Calculated properties

Crystal	Space group	Case	Method	Remark	Result
zinc-blende GeSi	F-43m	Mg on Ge's site, ordered model, charge -2, no free-carrier scattering, 1e20 defects/cm³	r2SCAN + T-matrix and Boltzmann transport	this method missed its lab check on dopants that give free carriers; the change in the bonds probably reaches beyond the atoms calculated; the real, disordered material conducts heat much less well	lattice thermal conductivity at 300 K (with only the defect's mass change) 90.9 W/(m K); lattice thermal conductivity at 300 K (with only the defect's force-constant change) 50.0 W/(m K)
Ru3Al2B2	Cmmm	r2SCAN structure, axes c < a < b	LAK	-	ballistic conductance per area (across the (111) plane) 0.549 ×10¹⁵ S/m²
a Ge dangling bond (backed by three Ge) near the interface of nitrided GeO2 on Ge(001)	-	0.9 Å into the Ge from interface 1	HISS	one site in one model; the same calculation in HSE06 failed its lab check on Si and SiC	effective correlation energy U (charge 0) 0.62 eV
freestanding polar orthorhombic (Pmn2_1) HfO<sub>2</sub> (101) slab with 6 cation layers	-	Miller indices based on a 3.4 × 5.1 × 3.8 Å unit cell, unpassivated, surfaces named according to the polarization before relaxation	one-shot HSE06 on r2SCAN+rVV10 orbitals and geometries	not checked against measurements; the film left that phase as it relaxed, and what it became depends on the search; the k-mesh can miss a band edge	ionisation energy (polarization's positive face) 8.21 eV; ionisation energy (polarization's negative face) 8.21 eV; electron affinity (polarization's positive face) 2.84 eV; electron affinity (polarization's negative face) 2.84 eV; calculated band gap (counting any surface states) 5.38 eV